| Compound | Symmetry | System | measured | Theory | Remark | Result |
|---|---|---|---|---|---|---|
| wurtzite lithium bromide | P63mc | - | LiBr (Fm-3m): density = 3.46 g/cm³ (theoretical density) | PBEsol | - | cell length a 4.138 Å; lattice constant c 6.609 Å; density 2.943 g/cc; ⟨d_NN⟩ 2.514 Å; shortest interatomic contact 2.514 Å |
| alpha-AgGaO2 | R-3m | H substituting for O, 1 in 14 | - | LDA | doubtful: it includes the strain energy of another functional's geometry | substitution energy E_sub 4.26 eV |
| (100) Y2RhSn surface | P21/m | 5.8 Å thick film | - | HISS | - | N(E) within ~0.2 eV of E_F 0.584 states/eV per atom |
| Zr3Ti3Ge2Si | P-62m | - | - | PET-OMat-S (machine-learned potential) | - | bulk modulus B_0 126 GPa |
| (110) LaScAgGa surface | F-43m | 5.1 Å thick film | - | r2SCAN | - | E_surf 0.89 J m⁻² |
| (010) SrLaAgSTe2 surface | Cmcm | 21.6 Å thick film | - | HSE06 | - | ⟨d_NN⟩ 2.811 Å; slab thickness between the outermost nuclei 19.91 Å; shortest interatomic contact 2.643 Å |
| FeRh2Pt | I-4m2 | - | - | vdW-DF2 | doubtful: it includes the strain energy of another functional's geometry | ΔE_f 0.00 eV per atom |
| (100) ordered GaP0.2As0.8 surface | I-4m2 | 7.9 Å thick film | - | r2SCAN+D3(BJ) | - | EA 3.97 eV |
| Y3Au2Ga | P4/mmm | - | - | PBEsol | - | N(E) within ~0.4 eV of E_F 0.663 states/eV per atom |
| BaSrY2O5 | Cm | - | - | HSE06 | doubtful: it includes the strain energy of another functional's geometry | energy of mixing ΔE_mix (reference states: Ba2Y2O5 and Sr2Y2O5, both in space group C2/m) 7.003 meV atom⁻¹ |
| HfSnO4 | Pmmm | V_{Hf}^× (site 2 of 2), supercell of 24 atoms | - | HSE06 | doubtful | calculated widest DOS gap near the Fermi level E_F 1.215 eV |
| BaSrPBr | R3m | - | - | AM05 | - | calculated widest DOS gap near the Fermi level E_F 1.450 eV; calculated highest occupied to lowest unoccupied eigenvalue gap 1.450 eV |
| Ba8RhPt3 | R-3m | neutral O interstitial, 24-atom cell | - | PBEsol | - | N(E) within ~0.4 eV of E_F 0.575 states/eV per atom |
| LaRhAl5 | P4/mmm | H_{i}^×, 28-atom supercell, elemental reference states | - | PET-OMat-S (machine-learned potential) | - | defect formation enthalpy ΔH_f -0.03 eV |
| PbCd2Hg2Se5 | P1 | V_{Hg}^× (site 2 of 2), 30-atom supercell, elemental reference states | - | vdW-DF-C09 | doubtful: it includes the strain energy of another functional's geometry | defect formation enthalpy ΔH_f 1.74 eV |
| Co3Al2Si | P4/mmm | (110) surface, 3.9 Å film | - | HISS | doubtful: the result may owe much to the strain of another method's geometry | E_vac − E_F 4.42 eV |
| (101) Sr2PdGa10 surface | I4/mmm | 4.3 Å thick film | - | vdW-DF2 | - | N(E) within ~0.2 eV of E_F 0.541 states/eV per atom |
| Ti3Ir2Sn3 | P-62m | Hf substituting for Ti, 1 in 9 | - | r2SCAN+SOC | - | substitution energy E_sub -0.05 eV |
| (010) KNa2P surface | Pmmn | 12.8 Å thick film | - | r2SCAN | - | calculated band gap 0.73 eV |
| (11-20) ordered Rb0.5K2.5P surface | P3m1 | 14.1 Å thick film | - | HSE06 | - | calculated E_g^dir 0.396 eV |
| AuIn2SnBi | P3m1 | - | - | PBEsol | - | bulk modulus B_0 57 GPa |
| inverse trirutile Cr2WO6 | P42/mnm | (100) surface, 6.8 Å film | - | PBEsol | not the ground state | N(E) within ~0.2 eV of E_F 0.369 states/eV per atom; spin polarization P close to the Fermi level 70.56 %; maximum local spin moment 2.446 Bohr magnetons |
| ScAgSnS3 | Cmcm | - | - | GAM | - | m_e* 0.48 m0 |
| SiBiTe3 | - | neutral Te-on-Bi antisite in a sheet, 30-atom cell, from the pure elements | - | HSE06 | doubtful: it includes the strain energy of another functional's geometry | defect formation enthalpy ΔH_f 1.99 eV |
| Mg4NiO5 | C2/m | (100) surface, 17.1 Å film | - | HISS | - | calculated band gap 0.99 eV |
| Ti6GaSn2 | P31m | V_{Sn}^×, 27-atom supercell, elemental reference states | - | SCAN+rVV10 | doubtful: it includes the strain energy of another functional's geometry | defect formation enthalpy ΔH_f 4.13 eV |
| (110) Cs2TlMnCl6 surface | Fm-3m | 7.5 Å thick film | - | r2SCAN+rVV10 | - | magnetic moment 0.40 Bohr magnetons per atom |
| Sc5Ti3N8 | R-3m | Ti_{Sc}^× (site 3 of 3), supercell of 32 atoms | - | LDA | - | N(E) within ~0.4 eV of E_F 0.284 states/eV per atom |
| RbCaH2F | P4/mmm | Cs substituting for Rb, 1 in 6 | - | DD-r2SCANH | - | calculated widest DOS gap near the Fermi level E_F 5.943 eV; calculated highest occupied to lowest unoccupied eigenvalue gap 5.943 eV |
| LaAuIn5 | P4/mmm | La_{Au}^×, 28-atom supercell, elemental reference states | - | r2SCAN+SOC | doubtful: it includes the strain energy of another functional's geometry | defect formation enthalpy ΔH_f 2.70 eV |
| Zn3S2Se | I-4m2 | O_{i}^×, 30-atom supercell, elemental reference states | - | PBEsol | - | defect formation enthalpy ΔH_f 0.11 eV |
| Fe2NiGa | F-43m | (110) surface, 4.0 Å film | - | PBEsol | - | E_vac − E_F 4.82 eV |